## the reaction Ti(cyclo[CCHCHCHCHCH])(C6H6)* → Ti(C6H6)* + cyclo[CCHCHCHCHCH]* on Si/Ti-terminated C54-TiSi2(131) (axes a < b < c)
harmonic transition-state theory on RPBE//rev-vdW-DF2 results
lg(k_fwd/s⁻¹) at 200 °C: 5.4
lg(k_fwd/s⁻¹) at 300 °C: 6.7
lg(k_fwd/s⁻¹) at 400 °C: 7.6
300 °C reverse rate constant per site at unit coverages, log10(k/s⁻¹): 6.9

## individual Mg adatom at the Hf(0001) B-step with triangular microfacets
transition-state theory on r2SCAN+rVV10 with PBEsol's prefactor results
remark: this method missed its lab check on barriers; the slab's magnetism may be an artefact
step-edge diffusion hop rate per path along the lower side of the step at 25 °C: 1.4e+07 s⁻¹
step-edge diffusion hop rate per path along the lower side of the step at 100 °C: 1.6e+08 s⁻¹
step-edge diffusion hop rate per path along the lower side of the step at 250 °C: 2.7e+09 s⁻¹
step-edge diffusion hop rate per path along the lower side of the step at 400 °C: 1.3e+10 s⁻¹

## V_O+H complex in a-InSiO with In:Si = 5:1, mean over sites
HSE06 + transition-state theory with r2SCAN prefactors results
remark: a learned potential made the glass; not checked against measurements; in r2SCAN it would probably ionise first at some sites
log10 of the hop rate (s⁻¹) for the lowest-barrier jump of metal-bound H to form a hydroxyl, charge state +1, 100 °C: -1.9
log10 of the hop rate (s⁻¹) for the lowest-barrier jump of metal-bound H to form a hydroxyl, charge state +1, 250 °C: 2.4
log10 of the hop rate (s⁻¹) for the lowest-barrier jump of metal-bound H to form a hydroxyl, charge state +1, 400 °C: 4.8

## amorphous indium gallium zinc oxide with an atomic ratio of In:Ga:Zn = 2:3:1, O atom (bonded to 1 In and 2 Ga; 2.73 Å from the defect) at an O vacancy (charge 0; the missing O was bonded to 3 In and 1 Ga; nearest metals In at 1.7 Å, In at 2.3 Å, Ga at 2.5 Å, Ga at 2.8 Å and In at 2.8 Å)
LAK on r2SCAN geometries results
remark: such values missed their lab check; a learned potential made the glass
¹⁷O quadrupole coupling constant (C_Q): 5.08 MHz

## amorphous indium gallium zinc oxide with an atomic ratio of In:Ga:Zn = 1:3:6, In atom (bonded to 5 O; to 6 O without the defect; 2.46 Å from the defect) at an O vacancy holding one H (charge +1; as H on metal; the missing O was bonded to 3 In and 1 Zn; nearest metals In at 2.2 Å, In at 2.5 Å, Zn at 2.5 Å, In at 2.5 Å and In at 3.0 Å)
HSE06 on r2SCAN geometries results
remark: such values missed their lab check, which had only other elements; a learned potential made the glass
¹¹⁵In quadrupolar coupling constant C_Q: -224 MHz

## WF6/Zn(C2H5)2 process for W, WF6(g) + 6 Zn(C2H5)2(g) → W(s) + 6 Zn(C2H5)F(g) + 6 C2H4(g) + 3 H2(g)
CCSD(T) with measured sublimation enthalpies results
reaction enthalpy at 298 K: 3.73 eV

## amorphous indium gallium zinc oxide with an atomic ratio of In:Ga:Zn = 10:1:1, Zn atom (neighbours O at 2.02, 2.05, 2.07, 2.11 and 2.42 Å; H at 1.85 Å; nearest metal Ga at 2.82 Å; 1.85 Å from the defect) at interstitial H (charge -1; as H on metal; nearest metals Zn at 1.9 Å, Ga at 2.0 Å, In at 2.1 Å, In at 3.1 Å and In at 3.1 Å)
HSE06 on r2SCAN geometries results
remark: such values missed their lab check; a learned potential made the glass; usually not the lowest form at this charge
⁶⁷Zn quadrupole coupling C_Q (eQV_zz/h): 17.2 MHz
quadrupolar asymmetry parameter ηQ: 0.68

## Ru1 Ti1 in Pm-3m, no. 221, Si_Ru
r2SCAN meta-GGA results
remark: not checked against measurements
defect formation energy of dissolved Si, chemical potentials fixed by bulk Si and bulk Ru: 1.07 eV

## polar orthorhombic (Pca21) Hf0.5Zr0.5O2 with Li on 6.25% of the cation sites and compensating vacancies on 4.69% of the O sites, stress-free, one quasi-random Hf15Zr15Li2O61 cell, single domain, axis 1 the long one and 3 along the polarization as counted from fluorite
HSE06 hybrid DFT results
remark: not checked against measurements; the polar phase is strongly distorted; functionals disagree widely
piezoelectric coefficient d33: 0.4 pm/V
effective thin-film piezoelectric constant d33,f, clamped in plane, along c: -0.04 pm/V

## gaseous ZrCp2, name: bis(cyclopentadienyl)zirconium
G0W0@ωB97X-D3(BJ)//ωB97X-D3(BJ) results
remark: not checked against measurements
binding energy of the occupied level numbered 7 from the HOMO, degenerate sets counted once: 12.9 eV
binding energy of the occupied level numbered 8 from the HOMO, degenerate sets counted once: 13.2 eV
binding energy of the occupied level numbered 9 from the HOMO, degenerate sets counted once: 13.5 eV
binding energy of the occupied level numbered 10 from the HOMO, degenerate sets counted once: 17.3 eV
binding energy of the occupied level numbered 11 from the HOMO, degenerate sets counted once: 17.8 eV
binding energy of the occupied level numbered 12 from the HOMO, degenerate sets counted once: 22.2 eV

## aqueous oxidation of the Ge-Ge bond of Ge(OGeH3)3-GeH3 (a cluster model of germanium under its native oxide) by H2O2, 3 further explicit waters, etchant at 1 mol/L, multistep oxidation
ωB97M-V/SMD//B3LYP-D4 results
remark: this method missed its lab check; the change with temperature is unreliable; ωB97M-V's barriers for Ge and SiGe are far above those from measured etch rates
overall free-energy barrier ΔG‡ (80 °C, largest climb from the reactants or any earlier minimum): 134.4 kJ/mol
log10 of the reaction rate per bond in 1/s from the Eyring equation at 80 °C with 1 M etchant: -7.0

## CH3CH2OH(ads) → CH2CH2OH(ads) + H(ads) on Me-amd-precovered (3.1 nm⁻²) Ru(0001), 1.59 nm² cell, Me-amd: N,N'-dimethylacetamidinate
RPBE//rev-vdW-DF2 results
remark: not checked against measurements
reaction energy E_rxn, non-interacting separate adsorbates: 1.29 eV

## interstitial hydrogen in amorphous tin zinc oxide (Sn:Zn = 1:2)
HISS results
remark: a learned potential made the glass; leaves out levels buried in the valence band; some of its traps are shallow in r2SCAN, and may ionise in a larger cell
site-to-site standard deviation of the filled Kohn-Sham H level, q = -1: 0.35 eV

## Hf2Si2O5N2 in the amorphous state, reaction Si-O + NH3 → Si-NH2 + H-O of one molecule with one Si-O bond, at one 1.61 Å bond picked for a low product, with the attacked Si bonded to 3 O and 1 N, and the leaving O to 1 Si and 1 Hf at an angle of 97° to the bond
r2SCAN+rVV10 results
remark: this method missed its lab check on reaction energies; a learned potential made the glass; other bonds change too; the search is unsure in glasses with a metal
E(product) − E(empty glass) − E(free molecule): -0.27 eV

## bond scission of adsorbed Mo(PF3)3 that gives Mo(PF3)2* and PF3* on the Si-terminated (110) surface of Mo5Si3
RPBE//rev-vdW-DF2 results
remark: this method puts whole depositions too far uphill
reaction energy E_rxn, non-interacting separate adsorbates: 0.00 eV

## α-quartz SiO2 in P3221, C on Si's site next to Mg on Si's site, in its lowest form at each charge
HSE06 hybrid DFT results
remark: the supercell may bias an open shell's anisotropy; not checked against measurements
Fermi level above EV at which the stable charge state changes between -1 and -2, for a hydrostatic volume change of -1.5%: 3.364 eV
Fermi level above EV at which the stable charge state changes between -1 and -2, for a hydrostatic volume change of +1.5%: 3.495 eV
Fermi level above EV at which the stable charge state changes between -1 and -2, with -2% biaxial strain in the (001) plane: 3.256 eV
Fermi level above EV at which the stable charge state changes between -1 and -2, with +2% biaxial strain in the (001) plane: 3.603 eV
ε(-1/-2) − E_VBM for the lowest-energy orientation under [100] uniaxial stress at -1% strain: 3.364 eV
ε(-1/-2) − E_VBM for the lowest-energy orientation under [100] uniaxial stress at +1% strain: 3.441 eV

## amorphous In-Ga-Zn oxide (In:Ga:Zn = 2:1:2), H atom (neighbours Zn at 1.61 Å (which has 3 O), Ga at 1.84 Å (3 O); nearest O at 2.48 and 2.54 Å) at an O vacancy holding one H (charge -1; as H on metal; the missing O was bonded to 1 In, 1 Ga and 1 Zn; nearest metals Ga at 1.5 Å, Zn at 1.9 Å, In at 2.0 Å, Zn at 3.4 Å and Zn at 3.7 Å)
HSE06 on r2SCAN geometries results
remark: such values missed their lab check, which had only other elements; a learned potential made the glass; it may ionize in a larger cell; metals trap two of the electrons, and in HSE06 such forms are almost never as stable as charge +1
²H quadrupole coupling constant C_Q: 0.063 MHz
quadrupolar asymmetry parameter ηQ: 0.42

## O-deficient site (V_O) with added S close to the a-HfO2/a-SiO2 interface, 0.3 Å into the amorphous HfO2 from interface 1
TASK results
remark: one site in one model; the glass itself may hold the carrier; the same calculation in HSE06 missed its lab check
E(0/-1) − EV, with EV of amorphous HfO2: 4.89 eV
E(-1/-2) − EV, with EV of amorphous HfO2: 5.18 eV

## clean GaP(110), etch step (*P)2(*PH)GaBr → the surface without it + GaBr(g) (GaBr leaving; once the site has reacted with 1 HBr), 1.25 nm² cell
rev-vdW-DF2//r2SCAN+rVV10 results
remark: not checked against measurements; a spin crossing wasn't calculated; it's only for a move to another site; the saddle may be that of another motion
effective barrier including desorption, defined as the largest rise from any state to a later state: 2.65 eV

## hexagonal GaN, Cd_Ga-In_Ga pair, charge +1, spin 1, about C1 symmetry, nucleus: Ga with 4 N at 1.94 Å, 3.9 Å from the atom with the most spin
PBEsol on HSE06 geometries results
⁶⁹Ga quadrupole coupling constant: 5.74 MHz
Voronoi spin population of the atom: 0.001 electrons

## the reaction HfCpCl3* + SiI3* → HfCpCl2* + SiClI3* on Si-terminated HfSi(210) (axes b < c < a)
optB88-vdW//rev-vdW-DF2 results
remark: this method puts whole depositions too far uphill; an adsorbate has partly split; a pose with a barely broken bond is lower
reaction energy E_rxn, non-interacting separate adsorbates: 0.43 eV

## aqueous Si-Si cleavage reaction between HF and the Si(SiH3)(OH)2-SiH3 cluster model of silicon, 2 further explicit waters, etchant at 1 mol/L, associative path
PBE0-D3(BJ)/SMD//B3LYP-D4 results
remark: this method missed its lab check; the change with temperature is unreliable
log10 of the reaction rate per bond in 1/s from the Eyring equation at 80 °C with 1 M etchant: -0.8

## the aqueous cleavage of the Si-O bond of Si(OSiH3)(OH)2-OH (a cluster model of SiO2) by F⁻ with NH4⁺, 3 further explicit waters, etchant at 1 mol/L, its parts already together, associative path
B3LYP-D4/C-PCM results
remark: this method missed its lab check
increase in Gibbs energy at 25 °C across the pair of points setting the barrier in ωB97M-V: 63.1 kJ/mol

## CuAu-ordered GaAlAs2 in P-4m2, Pd on Ga's site, an ordered alloy
r2SCAN meta-GGA results
remark: the spin is unsure
number of unpaired electrons (q = -2): 1
Pd local moment for q = -2 (PAW sphere): 0.37 μ_B

## Rh(100) surface carrying 13.9 adsorbed iodine atoms per nm², with no termination before adsorption, reaction HI(g) → I(surface) + 1/2 H2(g), 1.15 nm² cell
rev-vdW-DF2//r2SCAN+rVV10 results
remark: r2SCAN+rVV10 missed its lab check; a rebuilt layer, which a real surface needn't reach; r2SCAN+rVV10's magnetism here may be an artefact
mean reaction energy between zero coverage and this coverage: -1.25 eV

## AlN(0001) with 75% F coverage relative to the top-layer Al sites, surface F atom (bonded to Al, and to Al of the adsorbate; 0.1 Å below the adsorbate-free surface's top heavy atom; one of 2 alike) beside intact adsorbed AlCl3, coverage 1.00 per nm²
PBEsol ΔSCF on r2SCAN+rVV10 geometries results
remark: its lab check passed, but had no case like this; the slab has an unscreened polarization field; partly dissociated, with a bond stretched by over 18%; the slab's own field lowers the top's lines by roughly 0.55 eV against the substrate's; at best metastable, as a reacted form is lower; a bond of the surface opens
F 1s core ionization energy (relative to the vacuum level of the surface with no adsorbate, calibrated using one experimental peak): 693.39 eV

## surface reaction CH3C(CH2)N(a) → CH3CN(a) + CH2(a) on Si-terminated CoSi2(111) with Co preadsorbed at 2.7 atoms nm⁻², 1.12 nm² cell
rev-vdW-DF2 results
remark: not checked against measurements
reaction energy E_rxn, non-interacting separate adsorbates: 0.58 eV

## β-Ga2O3 in C2/m, no. 12, Br_O, charge +2, spin 1/2, on the O site with 3 Ga at a mean 1.91 Å, about C1 symmetry, nucleus: Br with 3 Ga at 2.48 to 2.64 Å and 2 O at 2.51 to 2.81 Å, part of the defect, 2.51 Å from the atom with the most spin
HSE06 hybrid DFT results
remark: this charge is never the stable one; the isotropic part lacks core polarization
principal ⁷⁹Br hyperfine value (smallest in size): 106 MHz
principal ⁷⁹Br hyperfine value (middle in size): 110 MHz
principal ⁷⁹Br hyperfine value (largest in size): 841 MHz

## aqueous conversion of [Ce(C6H4O2)2(OH)(H2O)]²⁻ (octahedral, doublet, ligand bound by 4 phenolic O) to [Ce(C6H4O2)2(OH)(H2O)3]²⁻ (capped octahedral, doublet, ligand bound by 3 phenolic O), balanced by liquid water; ligand, in any protonation state: catecholate
ωB97M-V/SMD//B3LYP-D4 with 12 explicit outer waters and a learned potential's vibrations results
remark: not checked against measurements; unsure by about 10 kJ/mol
ΔG° at 25 °C: 18.0 kJ/mol

## β-phase Si3N4(0001) with surface group densities of 6.0 nm⁻² (NH2) and 6.0 nm⁻² (NH), reaction CoCp(CO)2 → Co(C5H5)(CO)* + CO (neutral ligand's displacement), 1.50 nm² cell
r2SCAN+rVV10 results
remark: its electronic state is in doubt
zero-point vibrational energy (ZPVE) correction to the barrier height, measured from the adsorbed state: -0.05 eV
ZPE(TS) − ZPE(separated reactants): -0.03 eV

## aqueous oxidation of the Si-H bond of SiH(CH3)2-H (a cluster model of hydrogen-rich SiC or SiCO) by peracetic acid, 3 further explicit waters, etchant at 1 mol/L, one-step oxidation
LC-ωPBE-D3(BJ)/SMD//B3LYP-D4 results
remark: this method missed its lab check
Gibbs energy change ΔG for forming the prereaction complex from the separated reactants at 25 °C: 22.3 kJ/mol
relative Gibbs free energy of the TS (separated reactants = 0, 25 °C, forms Si-O and H-O, breaks Si-H and O-O, transfers 2 H): 156.3 kJ/mol
ΔG(separated reactants → product complex) at 25 °C: -416.4 kJ/mol

## hexagonal La2O3 in P-3m1, Si on La's site next to Sr on La's site, charge +1, spin 1/2, about C1 symmetry, nucleus: La with 7 O at 2.33 to 2.69 Å, 2.61 Å from the atom with the most spin
r2SCAN on HSE06 geometries results
remark: a lower, rearranged state exists
Voronoi spin population of the atom: 0.013 electrons